{"formula": "the second intermediate in the aqueous cleavage of the Si-C bond of SiF3-CH3 (a cluster model of a low-k organosilicate) by water", "case": "6 further explicit waters, in pure water, associative path; at this point: adduct", "xc": "B3LYP-D4/C-PCM", "length of the Si–C bond to the leaving group [Å]": 1.860, "new Si–O bond length [Å]": 1.684, "entering group–reaction centre–leaving group bond angle [deg]": 123}
{"formula": "β-gallia", "sg": "C2/m", "case": "point defect Mo_Ga, charge +1, spin 1, on the Ga site with 6 O at a mean 2.00 Å, about C1 symmetry, nucleus: Ga with 6 O at 1.92 to 2.13 Å, 3.16 Å from the atom with the most spin", "xc": "DFT-HSE06", "remark": "the isotropic part lacks core polarization", "⁶⁹Ga isotropic hyperfine coupling [MHz]": 47.3, "dipolar hyperfine coupling T(⁶⁹Ga) (A∥ = A_iso + 2T) [MHz]": 1.24}
{"formula": "amorphous In-Ga-Zn-O (In:Ga:Zn = 1:4:1)", "case": "In atom (bonded to 5 O; 2.97 Å from the defect) at interstitial H (charge -1; as a hydroxyl; nearest metals Ga at 2.4 Å, Ga at 2.7 Å, In at 2.8 Å, In at 3.0 Å and Ga at 3.1 Å)", "xc": "LAK on r2SCAN geometries", "remark": "such values missed their lab check, which had only other elements; a learned potential made the glass; metals trap two of the electrons, and in HSE06 such forms are almost never as stable as charge +1; the sign means little, as η is near 1", "quadrupole coupling constant C_Q of ¹¹⁵In [MHz]": 138}
{"formula": "amorphous Ga-Zn oxide (Ga:Zn = 2:1)", "case": "O atom (bonded to 2 Ga and 2 Zn at 1.85 to 2.36 Å), defect-free, quenched sample 3", "xc": "r2SCAN with semicore states", "remark": "such values missed their lab check; a learned potential made the glass", "¹⁷O C_Q [MHz]": -4.23}